First-principles data

r²SCAN predicts that Mo7N8 (P2/m) has an E_f of -0.53 eV atom⁻¹.
the Bethe-Salpeter equation for an X-ray absorption spectrum (on r2SCAN's bands) gives Ca4(O2)F6 (Cmmm) a σ_abs at the first O K-edge XAS peak (BSE) of 5.42 Mb.
r²SCAN predicts that ordered Sr0.25Ca0.75Al4O7 (P2) has a volume per atom of 12.6 Å^3/atom.
r2SCAN+rVV10 gives Cs2(NO3)(N3) (R3m) a volume per atom of 22.3 Å^3/atom.